Sr2Pd4Zn5 in Fmmm; r²SCAN; plasma frequency: 3.79 eV; rms Fermi velocity: 5.93 ×10⁵ m/s; resistivity times mean free path: 22.0 ×10⁻¹⁶ Ω m²; lowest plasma frequency: 2.70 eV; highest plasma frequency: 5.20 eV; resistivity times mean free path along best axis: 13.1 ×10⁻¹⁶ Ω m²
LaPd7As2 in I4/mmm; r²SCAN; plasma frequency: 3.77 eV; rms Fermi velocity: 4.87 ×10⁵ m/s; resistivity times mean free path: 18.3 ×10⁻¹⁶ Ω m²; lowest plasma frequency: 3.12 eV; highest plasma frequency: 4.06 eV; resistivity times mean free path along best axis: 15.1 ×10⁻¹⁶ Ω m²
Ag3ZnGa2 in Pmmn; r²SCAN; plasma frequency: 6.87 eV; rms Fermi velocity: 10.7 ×10⁵ m/s; resistivity times mean free path: 11.6 ×10⁻¹⁶ Ω m²; lowest plasma frequency: 6.47 eV; highest plasma frequency: 7.46 eV; resistivity times mean free path along best axis: 10.2 ×10⁻¹⁶ Ω m²
MgOs3B4 in Cmcm; r²SCAN; plasma frequency: 3.60 eV; rms Fermi velocity: 4.34 ×10⁵ m/s; resistivity times mean free path: 17.4 ×10⁻¹⁶ Ω m²; lowest plasma frequency: 1.90 eV; highest plasma frequency: 4.81 eV; resistivity times mean free path along best axis: 10.8 ×10⁻¹⁶ Ω m²